Experimentally, NaCl (Fm-3m) has a bulk modulus of 24.1 GPa. When rock-salt NaCl in Fm-3m is calculated with DFT (r2SCAN), the bulk elastic modulus is 28 GPa.
When Ag2SnCl6 in R-3 is calculated with r2SCAN+rVV10 shifted to the HSE06 gap, the refractive index n (λ → ∞) is 1.93, the electronic contribution to the dielectric constant is 3.71, the index of refraction at 589 nm is 1.97, the long-wavelength Δn is 0.053, the birefringence Δn at 589 nm is 0.060 and the Abbe no. is 26.
When Bi(NO3)(SeO3) in C2/c is calculated with r2SCAN+rVV10, the electron effective mass m* is 4.30 m_0.
We ran r2SCAN + spin-orbit coupling on RbTaOBr4 in C2 and found that its VB spin splitting is 37 meV, its valence-band linear Rashba/Dresselhaus spin-splitting coefficient is 0.46 eV Å and its energy separation of the spin-split conduction bands is 32 meV.
We ran r2SCAN+rVV10 on C16H11BrO in Pc and found that its n(Br 4p) per atom summed over filled states is 5.0 and its barycentre of the filled part of the Br 4p band referenced to the valence band edge E_v is -2.70 eV.
When La3WC3 in Cmcm is calculated with DFT (r2SCAN), the modulus of elasticity in shear is 44.0 GPa, the E is 114 GPa, the Poisson's ratio σ is 0.30, the D_calc is 7.48 g/cm3, the bulk modulus under hydrostatic loading is 93.8 GPa and the universal elastic anisotropy (A_U) is 0.25.
When the cerium iron bromide CeFeBr6 in P-31m is calculated with r2SCAN+U+rVV10, the electric field gradient V_zz at Fe is -18.9 ×10²¹ V/m², the Fe quadrupolar asymmetry parameter η_Q is 0.00, the electric field gradient V_zz at Br is -13.4 ×10²¹ V/m², the Br quadrupolar asymmetry parameter η_Q is 0.93, the magnitude of e²qQ/h at the Br site is 100 MHz and the highest ν_NQR(Br) is 56.8 MHz.
We ran r2SCAN+U on Gd2CrSbO7 in Imma and found that its electron effective mass m* is 0.70 m_0.